Within r2SCAN, the interfacial boron interstitial in coincidence-matched Al3Sc(111)/TiN(111) with the TiN slab terminated by Ti (site of lowest segregation energy, one solute atom per 0.87 nm², near-coincidence match of 1:4 surface cells, in-plane rotation 0°, misfit accommodated by straining TiN -3.4% and -3.4%) (remark: an idealized interface, with no sites tried inside the TiN) is found to have a minimum B-Al distance from the solute of 2.06 Å, a minimum B-Ti distance from the solute of 2.16 Å, a minimum B-Sc distance from the solute of 2.17 Å, a minimum B-N distance from the solute of 2.64 Å, a Hirshfeld spin moment of the B solute of 0.00 μ_B and a Voronoi cell volume of the B solute of 9.7 Å³. Within r2SCAN, an interstitial B atom at the Σ5 (210)[001] symmetric tilt boundary of L1₂ Al3Sc (most stable site, solute coverage of 1 atom per 1.12 nm²) is found to have a minimum B-Al distance from the solute of 2.34 Å, a minimum B-Sc distance from the solute of 2.42 Å and a Voronoi cell volume of the B solute of 12.3 Å³.